{"formula": "wurtzite MgTe", "sg": "P63mc", "case": "-3% uniaxial strain along [11-20], other dimensions held", "xc": "LDA", "elastic strain energy [meV per atom]": 5.239, "stress along the uniaxial loading direction (positive for tension) [GPa]": -1.745}
{"formula": "Ag₁₀InSn", "sg": "C2/m, no. 12", "case": "+3% biaxial strain in the (001) plane", "xc": "r²SCAN", "remark": "doubtful", "elastic strain energy [meV per atom]": 3.333}
{"formula": "PbCdSn2Se4", "sg": "C2/m", "case": "+1.5% biaxial strain in the (010) plane", "xc": "PET-OMat-S (machine-learned potential)", "elastic strain energy [meV per atom]": 2.542, "mean biaxial stress (tension positive) [GPa]": 0.984}
{"formula": "Zr2PtS6", "sg": "P-3m1", "case": "+2% uniaxial strain along [1-100]", "xc": "rVV10", "elastic strain energy [meV per atom]": 3.521, "stress along the uniaxial loading direction (positive for tension) [GPa]": 2.597}
{"formula": "CsTlO₂", "sg": "R3̄m, no. 166", "case": "-1.5% biaxial strain in the (0001) plane", "xc": "r2SCAN+D3(BJ)-ATM", "elastic strain energy [meV per atom]": 4.895, "mean biaxial stress (tension positive) [GPa]": -2.951}
{"formula": "tetragonal barium dioxide", "sg": "I4/mmm, no. 139", "case": "+1.5% uniaxial strain along [001]", "xc": "GGA-PBEsol", "elastic strain energy [meV per atom]": 1.372, "stress along the uniaxial loading direction (positive for tension) [GPa]": 1.753}
{"formula": "ordered ZnS₀.₄Se₀.₆", "sg": "Imm2, no. 44", "case": "-2.4% uniaxial strain along [010]", "xc": "GGA-PBEsol", "elastic strain energy [meV per atom]": 3.352, "stress along the uniaxial loading direction (positive for tension) [GPa]": -2.138}
{"formula": "Ba₂CuO₃", "sg": "Immm, no. 71", "case": "-1.5% biaxial strain in the (001) plane", "xc": "MACE-MPA-0 (machine-learned potential)", "elastic strain energy [meV per atom]": 3.489, "mean biaxial stress (tension positive) [GPa]": -2.206}
{"formula": "HfSnO₄", "sg": "I4̄m2, no. 119", "case": "+1.6% biaxial strain in the (110) plane, other dimensions held", "xc": "r²SCAN", "elastic strain energy [meV per atom]": 7.748, "mean biaxial stress (tension positive) [GPa]": 5.839}
{"formula": "RbO₂Cl", "sg": "Cmcm, no. 63", "case": "+1% biaxial strain in the (001) plane, other dimensions held", "xc": "GGA-PBEsol", "elastic strain energy [meV per atom]": 0.539, "mean biaxial stress (tension positive) [GPa]": 0.424}
{"formula": "InGaO₃", "sg": "Cmc2₁, no. 36", "case": "+1.5% uniaxial strain along [100]", "xc": "rVV10", "elastic strain energy [meV per atom]": 1.476, "stress along the uniaxial loading direction (positive for tension) [GPa]": 2.396}
{"formula": "MgZn₂O₃", "sg": "I4̄m2, no. 119", "case": "+1% biaxial strain in the (001) plane", "xc": "rigid-ion Morse (force field)", "elastic strain energy [meV per atom]": 0.498, "mean biaxial stress (tension positive) [GPa]": 0.655}
{"formula": "K2NaInI4", "sg": "P2/m", "case": "+0.75% uniaxial strain along [010]", "xc": "LDA", "elastic strain energy [meV per atom]": 0.088, "stress along the uniaxial loading direction (positive for tension) [GPa]": 0.101}
{"formula": "ordered CuBS₁.₅Se₀.₅", "sg": "C2, no. 5", "case": "-1% biaxial strain in the (001) plane", "xc": "r²SCAN", "elastic strain energy [meV per atom]": 1.983, "mean biaxial stress (tension positive) [GPa]": -2.178}
{"formula": "SiC (carborundum)", "sg": "P6̄m2, no. 187", "case": "-3% uniaxial strain along [0001]", "xc": "GFN1-xTB (tight binding)", "elastic strain energy [meV per atom]": 0.913, "stress along the uniaxial loading direction (positive for tension) [GPa]": -0.640}
{"formula": "LaAuSn", "sg": "P6₃mc, no. 186", "case": "+2% biaxial strain in the (0001) plane", "xc": "OFR2", "elastic strain energy [meV per atom]": 9.035, "mean biaxial stress (tension positive) [GPa]": 2.766}
{"formula": "Pb2Sn2S3Se", "sg": "R-3m", "case": "-4.5% uniaxial strain along [0001]", "xc": "r²SCAN", "elastic strain energy [meV per atom]": 8.766, "stress along the uniaxial loading direction (positive for tension) [GPa]": -2.236}
{"formula": "BaHfV₂O₈", "sg": "P3̄m1, no. 164", "case": "-1% biaxial strain in the (10-10) plane", "xc": "BEEF-vdW", "elastic strain energy [meV per atom]": 1.285, "mean biaxial stress (tension positive) [GPa]": -1.015}
{"formula": "YCuSnSe2S", "sg": "Cc", "case": "+1.2% biaxial strain in the (100) plane", "xc": "GGA-PBEsol", "elastic strain energy [meV per atom]": 1.921, "mean biaxial stress (tension positive) [GPa]": 1.123}
{"formula": "AuS", "sg": "C2/m", "case": "-0.75% biaxial strain in the (100) plane", "xc": "r2SCAN+D3(BJ)", "elastic strain energy [meV per atom]": 0.641, "mean biaxial stress (tension positive) [GPa]": -0.618}
{"formula": "KNa₂PO₃S", "sg": "Cm, no. 8", "case": "-0.5% biaxial strain in the (001) plane", "xc": "MACE-MPA-0 (machine-learned potential)", "elastic strain energy [meV per atom]": 0.142, "mean biaxial stress (tension positive) [GPa]": -0.266}
{"formula": "MgTl₂SiSe₄", "sg": "I4̄2m, no. 121", "case": "+2% biaxial strain in the (001) plane", "xc": "r²SCAN", "elastic strain energy [meV per atom]": 3.717, "mean biaxial stress (tension positive) [GPa]": 1.060}
{"formula": "Ti₄N₃", "sg": "Cmmm, no. 65", "case": "-2.25% uniaxial strain along [010], other dimensions held", "xc": "GFN1-xTB (tight binding)", "elastic strain energy [meV per atom]": 4.804, "stress along the uniaxial loading direction (positive for tension) [GPa]": -6.709}
{"formula": "Hg5SSeTe3", "sg": "R3m", "case": "+2% uniaxial strain along [0001], other dimensions held", "xc": "SevenNet-l3i5 (machine-learned potential)", "elastic strain energy [meV per atom]": 2.560, "stress along the uniaxial loading direction (positive for tension) [GPa]": 1.209}
{"formula": "MAX-phase Ti₂AlN", "case": "+3.38% shear strain between [0001] and [11-20]", "xc": "PET-OMAD-S (machine-learned potential)", "elastic strain energy [meV per atom]": 4.879, "shearing stress (τ) [GPa]": 3.630}
{"formula": "ScBiO₃", "sg": "Cc, no. 9", "case": "-1.5% biaxial strain in the (100) plane", "xc": "r²SCAN", "elastic strain energy [meV per atom]": 3.922, "mean biaxial stress (tension positive) [GPa]": -3.112}
{"formula": "Ga₂SiTe", "sg": "I4̄2d, no. 122", "case": "-1% uniaxial strain along [001]", "xc": "PBEsol+D3", "elastic strain energy [meV per atom]": 0.500, "stress along the uniaxial loading direction (positive for tension) [GPa]": -0.611}
{"formula": "4H-zinc(II) sulfide", "sg": "P6₃mc, no. 186", "case": "+1.2% uniaxial strain along [11-20]", "xc": "AM05", "elastic strain energy [meV per atom]": 0.778, "stress along the uniaxial loading direction (positive for tension) [GPa]": 1.127}
{"formula": "CrMn₂Ni", "sg": "P4/mmm, no. 123", "case": "+1.5% uniaxial strain along [100], other dimensions held", "xc": "MEAM (force field)", "elastic strain energy [meV per atom]": 1.184, "stress along the uniaxial loading direction (positive for tension) [GPa]": 2.035}
{"formula": "ZnPbSn₂P₃Sb", "sg": "P1, no. 1", "case": "+0.5% biaxial strain in the (100) plane", "xc": "PET-OMAD-S (machine-learned potential)", "elastic strain energy [meV per atom]": 0.081, "mean biaxial stress (tension positive) [GPa]": 0.102}
{"formula": "chalcopyrite zinc tin diarsenide", "sg": "I4̄2d, no. 122", "case": "-1% biaxial strain in the (001) plane", "xc": "PET-MAD-S 1.6 (machine-learned potential)", "elastic strain energy [meV per atom]": 1.345, "mean biaxial stress (tension positive) [GPa]": -0.863}
{"formula": "ordered Mg₀.₇₅Hg₀.₂₅S", "sg": "Cmmm, no. 65", "case": "+3.6% shear strain between [100] and [010]", "xc": "SevenNet-l3i5 (machine-learned potential)", "elastic strain energy [meV per atom]": 2.746, "shearing stress (τ) [GPa]": 1.281}